cubic InFe4Ta (space group #216); DFT-r2SCAN; mean density of states in a window of roughly ±0.4 eV centred on EF 0.626 states/eV per atom; spin polarization near the Fermi level -5.71 %; largest atomic spin magnetic moment 2.451 μB
Ca4Y3ScTe8 (space group R-3m), Zr substituting for Y, 1 in 6; mBEEF; mean density of states in a window of roughly ±0.4 eV centred on EF 0.429 states/eV per atom
rhombohedral ScHCl (space group #166), point defect W_Sc, on 1 of 8 sublattice sites; SG4; mean density of states in a window of roughly ±0.4 eV centred on EF 0.368 states/eV per atom
trigonal NbTaN2 (space group #164); r²SCAN+rVV10; mean density of states in a window of roughly ±0.4 eV centred on EF 0.273 states/eV per atom